We ran DFT (PBE) on ordered CrP0.5As0.5 (P-6m2) and found that its formation energy is -0.28 eV/atom.

We ran PET-OMat-S (machine-learned potential) on CoSi (Pnma) and found that its volume is 11.7 Å³/atom.

Experimentally, unstrained AlAs (zincblende, F-43m) has a band gap of 2.23 eV (0 K). We ran GW (G0W0 from LDA) on wurtzite AlAs (P63mc) (biaxially strained by -1.5% in the (0001) plane) and found that its theoretical band gap is 2.05 eV.

We ran DFT (PBEsol) on CaCd2 (Imma) and found that its density of states within about 0.2 eV of the Fermi level is 0.614 states/eV per atom and its melting point is 955.3 K.

When monoclinic Cr3Se4 (-0.8% [010] uniaxial strain) is calculated with PET-OMat-S (machine-learned potential), the energy relative to the unstrained cell is 0.327 meV/atom and the uniaxial stress, positive in tension is -0.679 GPa.

When W3MoSe4Te4 (Pm) is calculated with rev-vdW-DF2 (remark: doubtful), the hole mass (harmonic mean over directions) is 1.326 m_e.

We ran DFT (r2SCAN) on a 2D sheet of ordered WS1.5Se0.5 and found that its electron effective mass is 0.31 m_e.

We ran DFT (PBEsol) on a 2D sheet of PbSe (strained +2.4% along both in-plane axes) and found that its electron effective mass is 0.12 m_e.

We ran DFT (PBEsol) on RuNiSi2 (P21) (biaxially strained by -2% in the (001) plane) and found that its longest distance from Ni to its first shell of neighbours is 2.832 Å and its strain normal to the (001) plane is 1.976 %.

When HfSnO4 (Cm) is calculated with DFT (PBEsol), the static dielectric constant is 11.2.

We ran DFT (r2SCAN) on Ni2InAs (Pmn21) and found that its volume is 14.9 Å³/atom.

When Cd5SSe2Te2 (R3m) (-0.5% [0001] uniaxial strain) is calculated with DFT (PBE), the volume is 31.4 Å³/atom.